{"formula": "monoclinic HfO2", "sg": "P2_1/c, #14", "case": "nearest-neighbor F_O–H_i pair, charge +1, spin 1/2, on the O site with 3 Hf at a mean 2.08 Å, about C1 symmetry, nucleus: O with 4 Hf at 2.12 to 2.29 Å, 2.13 Å from the atom with the most spin", "xc": "DD-PBE0 on HSE06 geometries", "remark": "this charge is never the stable one; the sign means little, as η is near 1", "¹⁷O NQCC [MHz]": 0.39}
{"formula": "gaseous Si2H4⁻", "case": "doublet, anion of: disilene", "xc": "ωB97X-D3(BJ)", "E_ZPE [eV]": 0.796, "harmonic frequency of the softest vibrational mode [cm⁻¹]": 202, "highest harmonic frequency ω_max [cm⁻¹]": 2052}
{"formula": "amorphous InGaZnO4", "case": "In atom (neighbours O at 2.15, 2.18, 2.19, 2.28, 2.29 and 2.34 Å; nearest metal Ga at 3.28 Å; 4.48 Å from the defect) at an O vacancy holding two H (charge +1; as one H on metal and a hydroxyl; the missing O was bonded to 1 In and 2 Ga; nearest metals Ga at 2.0 Å, Ga at 2.2 Å, In at 2.3 Å, Zn at 2.9 Å and Zn at 3.0 Å)", "xc": "HSE06 on r²SCAN geometries", "remark": "not checked against measurements; a learned potential made the glass; it may ionize in a larger cell; this method's Ga and In couplings were 30 to 70% too small in two measured radicals; the isotropic part lacks core polarization; this form is never the stable one in HSE06", "isotropic ¹¹⁵In HFCC [MHz]": 143, "¹¹⁵In A-tensor principal value (smallest by absolute value) [MHz]": 143, "principal hyperfine parameter Aii of ¹¹⁵In (second largest in magnitude) [MHz]": 143, "largest-magnitude principal value of the ¹¹⁵In hyperfine tensor [MHz]": 145}
{"formula": "clean RuAl(110) slab", "case": "surface Al atom (bonded to 6 Ru and 4 Al, and to Si of the adsorbate; 0.1 Å above the adsorbate-free surface's top heavy atom) beside intact adsorbed SiI4, adsorption density 1.00 nm⁻²", "xc": "RPBE ΔSCF on r²SCAN+rVV10 geometries", "remark": "its lab check passed, but had no case like this; its calibration, in a metal, may not carry over; at best metastable, as a reacted form is lower", "Fermi-referenced Al 2p3/2 XPS binding energy calibrated to a single measured peak [eV]": 72.00}
{"formula": "bare Co(0001) slab", "case": "surface Co atom (bonded to 9 Co, and to Cl of the adsorbate; 0.1 Å above the adsorbate-free surface's top heavy atom; one of 6 alike) beside reacted AlCl3 (split into AlCl (on Co) and 2 × Cl (on Co)), adsorption density 1.19 nm⁻²", "xc": "PBEsol ΔSCF on r²SCAN+rVV10 geometries", "remark": "its lab check passed, but had no case like this; its calibration, in a metal, may not carry over; other products may be lower; about the mean of a spin-split line", "Fermi-referenced Co 2p3/2 XPS binding energy calibrated to a single measured peak [eV]": 778.17}
{"formula": "an isolated pair of neutral Kr and Re atoms", "case": "lowest electronic state found", "xc": "scalar-relativistic r²SCAN", "energy separation of the two lowest-lying electronic configurations found at an internuclear distance of 2.6 Å [eV]": 0.84, "energy separation of the two lowest-lying electronic configurations found at an internuclear distance of 2.8 Å [eV]": 0.91}
{"formula": "amorphous In-Ga-Zn-O (In:Ga:Zn = 1:3:6)", "case": "O atom (neighbours Zn at 1.90 Å (which has 5 O), Zn at 1.91 Å (4 O), Zn at 1.97 Å (4 O), Zn at 2.02 Å (4 O)), defect-free quenched model 4 in its rearranged, lower-energy state, convolved with a 1 eV broadening function, energy axis calibrated on the observed ZnO peak", "xc": "r²SCAN with half a core hole", "remark": "such values missed their lab check; a learned potential made the glass", "O K-edge absorption threshold (taken at a cross-section of 0.25 Mb) [eV]": 532.52, "O K-edge XAS centroid (528–548 eV) [eV]": 539.23, "photon energy of the 1st of 3 absorption maxima at the oxygen K edge [eV]": 534.3, "photon energy of O K-edge absorption peak 2 of 3 [eV]": 536.7, "O K-edge photoabsorption peak location (no. 3 of 3) [eV]": 546.0}
{"formula": "Zn+Ti co-substituted rocksalt GaN (cation-site fractions: 4.17% Zn, 4.17% Ti)", "case": "zero pressure, one Ga44Zn2Ti2N48 SQS", "xc": "r²SCAN+rVV10", "remark": "this method missed its lab check", "E − Ewz [meV per formula unit]": 812.4}
{"formula": "MoSi2", "case": "step edge parallel to [1-11] between (110) terraces, C11b structure, unreconstructed, one layer high, from the vicinal (4 3 -1) surface with terraces 13.7 Å wide, lowest-energy edge termination in PBEsol at midway chemical potentials, whose least coordinated atom is Si with 5 neighbours, stoichiometric, mean over the Si atoms with 8 neighbours within 3.13 Å", "xc": "GGA-PBEsol", "atomic shift from the bulk-truncated position perpendicular to the vicinal plane (positive toward the vacuum) [Å]": -0.02, "average change from bulk in the lengths of bonds to neighboring atoms [%]": -0.3}
{"formula": "Ru", "sg": "P6_3/mmc, #194", "case": "(1 1 -2 11) facet, vicinal to (0001), no surface reconstruction", "xc": "r²SCAN+rVV10 on rescaled PBEsol geometries", "remark": "not checked against measurements", "WF [eV]": 4.67}
{"formula": "amorphous Al2O3 with 7.2 OH per nm²", "case": "surface O atom (bonded to 3 Al; accepting an H bond from O; 2.9 Å below the adsorbate-free surface's top heavy atom) beside intact adsorbed AlMe3, coverage 0.90 per nm²", "xc": "PBEsol ΔSCF on r²SCAN+rVV10 geometries", "remark": "its lab check passed, but had no case like this; one small patch, and a learned potential made the glass; the surface is metastable, as it has a lower form; at best metastable, as a reacted form is lower; a bond of the surface opens", "BE(O 1s) relative to E_vac of the surface prior to adsorption (single-line experimental calibration) [eV]": 536.04, "oxygen 1s core-electron binding energy shift (ΔCEBE) from the same level in the substrate [eV]": 0.00}
{"formula": "amorphous In-Ga-Zn-O (In:Ga:Zn = 2:2:1)", "case": "O atom (bonded to 2 In and 1 Ga at 1.86 to 2.13 Å), no defects, quench #5", "xc": "r²SCAN with semicore states", "remark": "such values missed their lab check; a learned potential made the glass", "¹⁷O quadrupolar coupling constant C_Q [MHz]": 4.05}
{"formula": "RhCl3 + AlI3 → RhCl2I + AlClI2 (gas-phase ligand exchange)", "xc": "ωB97X-D3(BJ)", "remark": "a ground state's spin is unsure", "entropy of reaction at 298 K and 1 bar [J/(mol K)]": 23.3, "zero-point energy correction to the reaction enthalpy [kJ mol⁻¹]": -0.2}
{"formula": "gaseous Htfac", "case": "name: trifluoroacetylacetone (enol)", "xc": "ωB97M-V//ωB97X-D3(BJ)", "C(2p) character of the hole left by vertical ionisation [%]": 60, "O(2p) character of the hole left by vertical ionisation [%]": 35, "root-mean-square radius of the orbital emptied on vertical ionisation [Å]": 1.6}
{"formula": "Si(100)-(2×1), with one Cl on each dimer atom", "case": "etch step Cl2(g) → Cl (on a further Si) + Cl (on a further Si), with the surface's Si-Si parted (the first reaction of Cl2 near the C-Si back bond of (*Si)2CCl2; once the site has reacted with 1 Cl2; C in place of the reacting Si atom), 1.18 nm² cell", "xc": "transition-state theory on RPBE//r²SCAN+rVV10", "remark": "r2SCAN+rVV10 missed its lab check on barriers; another bond may react more easily; includes the strain of a crowded layer", "log₁₀ of the barrier-crossing rate (s⁻¹ per free site) from the gas phase at 25 °C and 1 Torr": -20.4, "log₁₀ of the barrier-crossing rate (s⁻¹ per free site) from the gas phase at 250 °C and 1 Torr": -10.7, "log₁₀ of the barrier-crossing rate (s⁻¹ per free site) from the gas phase at 600 °C and 1 Torr": -5.4}
{"formula": "amorphous In-Zn-O with In:Zn = 1:1", "case": "In atom (neighbours O at 2.06, 2.15, 2.18, 2.23 and 2.26 Å; nearest metal Zn at 3.03 Å; 2.23 Å from the defect) at an O vacancy (charge +1; the missing O was bonded to 2 In and 1 Zn; nearest metals In at 2.0 Å, Zn at 2.1 Å, In at 2.2 Å, In at 3.1 Å and In at 3.3 Å)", "xc": "r²SCAN", "remark": "not checked against measurements; a learned potential made the glass; it may ionize in a larger cell; this method's Ga and In couplings were 30 to 70% too small in two measured radicals; the isotropic part lacks core polarization; this form is never the stable one in HSE06", "isotropic ¹¹⁵In HFCC [MHz]": 196, "¹¹⁵In A-tensor principal value (smallest by absolute value) [MHz]": 185, "principal hyperfine parameter Aii of ¹¹⁵In (second largest in magnitude) [MHz]": 187, "largest-magnitude principal value of the ¹¹⁵In hyperfine tensor [MHz]": 214}